{"compound": "Hg2CdTe2Se", "space_group": "Cmc21", "method": "HSE06", "calculated band gap [eV]": 0.4}
{"compound": "triclinic Mn-Ga compound MnGa2 (100)", "space_group": "P-1", "method": "r²SCAN", "surface energy [J/m2]": 1.0}
{"compound": "trigonal lithium titanium nitride Li2TiN2", "space_group": "P-3m1", "method": "r²SCAN", "net moment [μB/atom]": 0.0}
{"compound": "orthorhombic TiGeO4", "space_group": "Cmmm", "method": "r²SCAN", "bulk modulus [GPa]": 241}
{"compound": "orthorhombic NaCaAsO4", "space_group": "Pnma", "method": "r²SCAN", "bulk modulus [GPa]": 69}
{"compound": "cubic Cs3OCl", "space_group": "Pm-3m", "method": "r²SCAN", "energy of formation [eV/atom]": -1.5}
{"compound": "rhombohedral lithium lanthanum sulfide Li3LaS3", "space_group": "R-3", "method": "r²SCAN", "bulk modulus [GPa]": 43}
{"compound": "hexagonal yttrium iron chloride Y2Fe2Cl", "space_group": "P6_3/mmc", "method": "r²SCAN", "remark": "the magnetic order is undecided", "net moment [μB/atom]": 0.4}